First-principles data

compound & symmetry & case & theory & surface formation energy [J/m2] \\
\hline
(010) CaBr$_4$ surface & P$\bar{1}$ & - & r²SCAN & 0.14 \\
Y3Ti2N4 & C2/m & (201) surface & r²SCAN & 1.42 \\
RbPt4Sn12 & Im-3 & (301) surface & r²SCAN & 0.68 \\
(131) YSc$_2$S$_4$ surface & Cmcm & - & r²SCAN & 0.77 \\